Computed values

Calculations on [Pb(C₂H₄NO₂)₂](aq) (distorted seesaw, singlet, ligand bound by 2 amine N and 2 carboxyl O; ligand, in any protonation state: glycinate) with ωB97M-V/SMD//B3LYP-D4 with no outer waters yield a Wiberg bond order from Pb to the ligand's carboxyl O of 0.28 and a Wiberg bond order from Pb to the ligand's amine N of 0.37.